Simulation summary

Crystal & Case & Method & Remark & Result \\
\hline
freestanding ZrO$_{2}$ membrane with (101) faces and 5 cation layers, derived from the tetragonal P42/nmc polymorph & indexed in a 3.6 × 3.6 × 5.2 Å basis, double-sided H$_{2}$O adsorption, 4 per side per 45 Å² cell & r2SCAN+rVV10 & not checked against measurements & ⟨q$_{Bader}$⟩ of cations in cation layer 1 (surface layer = 1, average of both faces) 2.69 e; ⟨q$_{Bader}$⟩ of cations in cation layer 2 (surface layer = 1, average of both faces) 2.69 e; ⟨q$_{Bader}$⟩ of cations in cation layer 3 (surface layer = 1, average of both faces) 2.69 e \\
a free-standing (001) film of 6 cation layers cut from polar orthorhombic (Pca21) HfO2 & polar axis c, with 1 NH3 taken up on each face per 26 Å² cell, faces named by its polarization as cut & r2SCAN+rVV10 & not checked against measurements; the film left that phase as it relaxed, and what it became depends on the search & layer-averaged cation Bader charge (cation layer 1, numbered from the positive face of the polarisation) 2.57 e; layer-averaged cation Bader charge (cation layer 2, numbered from the positive face of the polarisation) 2.64 e; layer-averaged cation Bader charge (cation layer 3, numbered from the positive face of the polarisation) 2.64 e; layer-averaged cation Bader charge (cation layer 4, numbered from the positive face of the polarisation) 2.64 e; layer-averaged cation Bader charge (cation layer 5, numbered from the positive face of the polarisation) 2.64 e; layer-averaged cation Bader charge (cation layer 6, numbered from the positive face of the polarisation) 2.57 e \\
Pca2_1 Hf$_{0.5}$Zr$_{0.5}$O$_{2}$ (101) slab in vacuum (7 cation layers) & P$_{s}$ along c, interleaved Hf and Zr atomic layers, nothing adsorbed & r2SCAN+rVV10 & not checked against measurements & layer-averaged cation Bader charge (cation layer 1, numbered from the positive face of the polarisation) 2.57 e; layer-averaged cation Bader charge (cation layer 2, numbered from the positive face of the polarisation) 2.65 e; layer-averaged cation Bader charge (cation layer 3, numbered from the positive face of the polarisation) 2.67 e; layer-averaged cation Bader charge (cation layer 4, numbered from the positive face of the polarisation) 2.67 e; layer-averaged cation Bader charge (cation layer 5, numbered from the positive face of the polarisation) 2.68 e; layer-averaged cation Bader charge (cation layer 6, numbered from the positive face of the polarisation) 2.66 e \\